First-principles data

Within RPBE ΔSCF on r2SCAN+rVV10 geometries, an O atom (bonded to C; one of 5 alike) of intact adsorbed Mo(CO)6 on clean CoSi2(111) surface with Si–Co–Si trilayer termination (θ = 0.91 nm⁻²) (remark: its lab check passed, but had no case like this; at best metastable, as a reacted form is lower) is found to have an E_B(O 1s) (E_F = 0, calibrated to one experimental line) of 533.21 eV.
Within r2SCAN+rVV10, single W atom on freestanding 1H-phase MoSe2 monolayer with both Se atoms removed from each of two neighbouring columns (remark: not checked against measurements; leaving the opening costs more; a lower state that displaces an atom of the sheet isn't counted) is found to have a penetration barrier through the sheet from the most stable site of 0.97 eV.
the oxidation of the Si-Sn bond in the SiGeSn cluster model Si(OH)3-SnH3 by aqueous peracetic acid (3 extra explicit H2O, [etchant] = 1 M, multistep oxidation pathway) was studied in LC-ωPBE-D3(BJ)/SMD//B3LYP-D4 (remark: this method missed its lab check), where its effective activation Gibbs energy at 25 °C (maximum rise above the lowest preceding minimum, reactants included) equals 84.6 kJ/mol and its log10 of the Eyring rate constant per bond (s⁻¹) at 25 °C and 1 M etchant equals -2.0.
one Ca atom on a free-standing pristine MoS2 monolayer with the trigonal prismatic 1H structure was studied in rev-vdW-DF2 on r2SCAN+rVV10 geometries (remark: the same calculation in r2SCAN+rVV10 missed its lab check), where its adsorption energy at the most stable site, relative to the isolated atom (positive = bound) equals 1.35 eV and its saddle-point energy for permeation relative to the free atom equals 4.89 eV.
Within rev-vdW-DF2//r2SCAN+rVV10, tBuCOOH adsorbed on hydroxylated monoclinic ZrO2(-111), with 4.5 bridging OH per nm² (not dissociated, surface concentration 0.75E14 cm-2) (remark: not checked against measurements; at best metastable, as a reacted form is lower in r2SCAN+rVV10) is found to have an E_ad (negative values indicate attraction to the surface) of -1.31 eV.
Within RPBE ΔSCF on r2SCAN+rVV10 geometries, an N atom (in C9H24NO3Si, which has no bond to the surface; bonded to 3 H and C; donating an H bond to O) of reacted (3-aminopropyl)triethoxysilane (turned into C9H24NO3Si (with H from the slab, with no bond to the surface)) on Ru(0001) surface with a monolayer of hydrogen adsorbed at fcc hollow sites (θ = 0.63 nm⁻²) (remark: its lab check passed, but had no case like this; other products may be lower; a charge-transfer final state, so the main line may lie higher) is found to have an E_B(N 1s) (E_F = 0, calibrated to one experimental line) of 401.96 eV.
Within DD-PBE0 on HSE06 geometries, a complex of a N atom occupying an O lattice site and a Mg vacancy in rock-salt magnesium oxide (charge state -2, S = 1/2, approximately C_4v symmetry) is found to have a total spin population on the Mg atoms of 0.06 electrons, a total spin population on the N atoms of 0.86 electrons and a total spin population on the O atoms of 0.09 electrons.
Hf_ad on Al-terminated D0_22-Al3Hf(112) (surface reconstructed within the as-cleaved cell, lowest-energy structure found) was studied in r2SCAN (remark: not checked against measurements; its lowest form is Hf on Al's site plus Al adatom; a lower path may exist; no saddle was resolved above the path's highest minimum; the saddle point is unconfirmed; uses lower magnetic states in which it wasn't relaxed), where its Vineyard attempt frequency along [11-1] equals 39 THz and its magnitude of the imaginary mode frequency at the saddle point for the hop along [11-1] equals 0.9 THz.
alpha-NbPd3 was studied in RPBE + Boltzmann transport (remark: the same calculation in r2SCAN missed its lab check), where its phonon-limited electrical resistivity along a at 373 K equals 15.8 micro-ohm cm, its ρ_ph along the c axis at 373 K equals 29.1 micro-ohm cm and its ρ_ph,avg at 373 K (average over directions) equals 18.6 micro-ohm cm.
Within ωB97M-V//ωB97X-D3(BJ), cleavage of free HOCO⁺ into CO2 and H with the charge retained on the H fragment (parent molecule: hydroxyformyl radical) (remark: not checked against measurements) is found to have an E_diss at 0 K of 5.46 eV.
CH3NH(ads) → CH2NH(ads) + H(ads) on TiN(100) with mixed N/Ti termination was studied in rev-vdW-DF2 (remark: not checked against measurements), where its Δ_rE for separately adsorbed species equals 1.07 eV.
Within PBE0-D3(BJ)//ωB97X-D3(BJ), the I⁻ + Be channel in DEA to gaseous BeI (remark: not checked against measurements) is found to have a thermodynamic threshold energy at 0 K of -0.38 eV.
the reaction CHCCH* → CHCC* + H* on Mo(321) was studied in harmonic transition-state theory on r2SCAN+rVV10//rev-vdW-DF2 (remark: the same calculation in rev-vdW-DF2 missed its lab check on barriers), where its decadic logarithm of the forward rate coefficient in s⁻¹ at 200 °C equals 7.1, its decadic logarithm of the forward rate coefficient in s⁻¹ at 300 °C equals 8.3, its decadic logarithm of the forward rate coefficient in s⁻¹ at 400 °C equals 9.1 and its log10 of the site-normalized backward rate constant in s⁻¹ at unit coverages, 300 °C equals 2.3.
Within r2SCAN+rVV10, the ligand transfer F* + Al(CH3)3 → CH3* + AlF(CH3)2, which hands CH3 to the added Al atom (originally bonded to 5 F) on α-AlF3(01-12) carrying one AlF3 adspecies (1.92 nm² supercell) is found to have a ZPE correction to E_a (from the adsorbed state) of -0.08 eV, a ΔZPE of the transition state relative to the separated reactants of 0.06 eV, a zero-point vibrational energy correction to the adsorption energy before reaction of 0.13 eV and a ΔZPE of reaction (separated reactants → separated products) of 0.01 eV.
one Hf atom on a free-standing pristine MoTe2 monolayer with the trigonal prismatic 1H structure (at its adsorption site) was studied in r2SCAN+rVV10, where its QTAIM charge of Hf equals 0.89 e, its local magnetic moment on the Hf atom from Hirshfeld partitioning equals 1.96 μ_B, its total magnetic moment equals 4 μ_B and its shortest Hf–Te distance d_min equals 2.78 Å.
Within PBE0-D3(BJ)//ωB97X-D3(BJ), the gas-phase dissociative ionization e⁻ + SiF3(dmp) → SiF2(dmp) + F⁺ + 2 e⁻ (dmp: 3-dimethylaminopropyl) (remark: not checked against measurements) is found to have a thermodynamic threshold energy at 0 K of 24.00 eV.
Within PBEsol ΔSCF on r2SCAN+rVV10 geometries, a Cl atom (bonded to Mo, and to In of the surface) of intact adsorbed MoO2Cl2 on bare amorphous InGaZnO4 (coverage 0.86 per nm²) (remark: its lab check passed, but had no case like this; one small patch, and a learned potential made the glass; partly dissociated, with a bond stretched by over 18%; at best metastable, as a reacted form is lower) is found to have a Cl 2p3/2 BE (vs. E_vac of the adsorbate-free surface, one-point calibration to experiment) of 204.78 eV.
Within ωB97M-V/SMD//B3LYP-D4, the first transition state in the aqueous cleavage of the Si-N bond of Si(OH)3-NHSi(OH)3 (a cluster model of silicon nitride) by water (helped by H3PO4) (3 further explicit waters, etchant at 1 mol/L, associative path; at this point: Si-O forms) is found to have a Wiberg bond index of the Si–N bond to the leaving group of 0.50, a central Si atomic charge (IAO) of 1.88 e, a leaving-nitrogen IAO charge of -0.97 e and a forming-bond Si–O Wiberg index of 0.20.
An In atom (neighbours O at 2.10, 2.19, 2.28, 2.32 and 2.42 Å; H at 1.77 Å; nearest metal Ga at 3.10 Å; 1.77 Å from the defect) at interstitial H (charge -1; as H on metal; nearest metals In at 1.8 Å, In at 2.2 Å, Zn at 2.4 Å, In at 2.5 Å and In at 3.1 Å) in amorphous In-Ga-Zn oxide (In:Ga:Zn = 4:2:3) was studied in LAK ΔSCF on r2SCAN geometries (remark: not checked against measurements; a learned potential made the glass; usually not the lowest form at this charge; without the cell's charged background, about 0.2 eV higher per unit of positive charge), where its In 3d binding energy relative to the average for indium in the defect-free film equals 0.24 eV.
Within PBEsol ΔSCF on r2SCAN+rVV10 geometries, a surface O atom (bonded to Ti, and to Ti of the adsorbate; level with the adsorbate-free surface's top heavy atom; one of 2 alike) beside the adsorbed product of the step O-H* + O-TiCl3* → (O)2TiCl2* + HCl (earlier: TiCl4 binds at O-H and loses Cl as HCl) on hydroxylated (001) surface of anatase TiO2 with 4.7 terminal OH groups per nm² (θ = 0.78 nm⁻²) (remark: its lab check passed, but had no case like this; the real surface's full reconstruction is left out; the product may have lower forms) is found to have an O 1s BE (vs. E_vac of the adsorbate-free surface, one-point calibration to experiment) of 536.10 eV and a XPS chemical shift of O 1s from the substrate component of 0.41 eV.
Shear displacement of 1/2[1-10] across the (111) slip plane in gallium arsenide (GaAs) in F-43m (slip between the closely spaced atomic planes (glide set)) was studied in LDA on r2SCAN geometries (remark: not checked against measurements), where its γ_us (normal and lateral relaxation) equals 1362 mJ/m².
the reaction Al(C2H5)3Br* → Al(C2H5)3* + Br* on Al/Sc-terminated Al3Sc(111) was studied in harmonic transition-state theory on optB88-vdW//rev-vdW-DF2 (remark: the same calculation in rev-vdW-DF2 missed its lab check on barriers; no saddle was found on the path), where its decadic logarithm of the forward rate coefficient in s⁻¹ at 200 °C equals 12.4, its decadic logarithm of the forward rate coefficient in s⁻¹ at 300 °C equals 12.5, its decadic logarithm of the forward rate coefficient in s⁻¹ at 400 °C equals 12.6 and its log10 of the site-normalized backward rate constant in s⁻¹ at unit coverages, 300 °C equals 9.8.
Cu on 1L 1T-SnS2 (one adsorbed atom) was studied in PBEsol (remark: the same calculation in r2SCAN+rVV10 missed its lab check on barriers), where its E_d (hopping, easiest direction) equals 0.545 eV.
Within DD-r2SCAN, a S atom occupying an O lattice site in monoclinic hafnium oxide (3-fold Hf-coordinated O site, mean distance 2.08 Å, total magnetic moment 1 μB for q = +5 and 0 μB for q = +4) (remark: it has rearranged away from the named sites; one charge is never the lowest (negative U); the same atoms are lower as another defect; an unsure charge correction) is found to have a ΔQ (+5/+4) of 4.54 amu^½ Å and a maximum atomic displacement between charge states +5 and +4 of 0.36 Å.